We ran PET-OMat-S (machine-learned potential) on a neutral Au vacancy in YAuSi (space group P63mc) (24-atom cell, from the pure elements) and found that its formation energy is 1.85 eV.

We ran vdW-DF3-opt1 on the point defect V_Pt (q = 0) (next to 1 S and 5 Te) in a sheet of ordered PtS0.5Te1.5 (36-atom supercell, referenced to the pure elements) (remark: doubtful: it includes the strain energy of another functional's geometry) and found that its formation energy is 2.27 eV.